hybrid DFT (HSE06) gives a C dangling bond (backed by three C, a C on a Si site of the top layer) with added SH near the interface of SiO2 on the polar faces of 4H-SiC (model 4) (1.1 Å into the 4H-SiC from interface 1, the Si face, (0001), of 4H-SiC against SiO2) (remark: one site in one model; its depth differs with its charge) a spin-only total magnetic moment of the supercell, charge state 0 of 0.00 μ_B.